{"compound": "Sc2GeSb", "space_group": "No. 166", "system": "on the lattice of Sc2SnSb", "method": "HSE", "remark": "without LO-TO splitting", "highest-frequency Γ mode without LO–TO splitting [cm^-1]": 218}
{"compound": "Ba2AuAs", "space_group": "No. 166", "method": "PET-OMAD-S (machine-learned potential)", "remark": "without LO-TO splitting", "highest-frequency Γ mode without LO–TO splitting [cm^-1]": 128}
{"compound": "InGa5AlAs7", "space_group": "R3m", "method": "r²SCAN", "remark": "without LO-TO splitting", "highest-frequency Γ mode without LO–TO splitting [cm^-1]": 373}
{"compound": "SnGe", "space_group": "No. 164", "method": "HSE", "remark": "without LO-TO splitting", "highest-frequency Γ mode without LO–TO splitting [cm^-1]": 244}
{"compound": "Cu3Sn", "space_group": "No. 194", "system": "+1% biaxial strain in the (0001) plane", "method": "PET-OMAD-S (machine-learned potential)", "remark": "without LO-TO splitting", "highest-frequency Γ mode without LO–TO splitting [cm^-1]": 217}
{"compound": "YCu4Zn2", "space_group": "I4/mmm", "method": "r²SCAN", "remark": "without LO-TO splitting", "highest-frequency Γ mode without LO–TO splitting [cm^-1]": 270}
{"compound": "CoAuSn4", "space_group": "No. 123", "method": "GGA-PBEsol", "remark": "without LO-TO splitting", "highest-frequency Γ mode without LO–TO splitting [cm^-1]": 173}
{"compound": "In3GaSe2S2", "space_group": "No. 160", "method": "HSE06+D3(BJ)", "remark": "without LO-TO splitting", "highest-frequency Γ mode without LO–TO splitting [cm^-1]": 302}